crystal & symmetry & theory & reflectivity for light of wavelength 450 nm [%] & reflectivity for light of wavelength 550 nm [%] & reflectivity for light of wavelength 633 nm [%] & reflectivity for light of wavelength 650 nm [%] \\
\hline
Y5Tl3 & P63/mcm & DFT-r2SCAN & 42 & 49 & 54 & 52 \\
Sn$_3$In$_{12}$Mg & #123 & DFT-r2SCAN & 88 & 89 & 88 & 88 \\
In$_5$IrNa & #123 & DFT-r2SCAN & 64 & 66 & 66 & 66 \\
Ga$_5$AuSc & #123 & DFT-r2SCAN & 64 & 64 & 65 & 66 \\
AuHf$_4$C$_2$Sb & #187 & DFT-r2SCAN & 38 & 52 & 58 & 58 \\
Sn$_2$Hf$_6$Si & #189 & DFT-r2SCAN & 41 & 57 & 55 & 54 \\
Zr3Pt12Al & P4/mmm & DFT-r2SCAN & 60 & 55 & 61 & 61 \\
Sc-Rh-Pt compound Sc2RhPt & P4/mmm, no. 123 & DFT-r2SCAN & 25 & 49 & 64 & 64 \\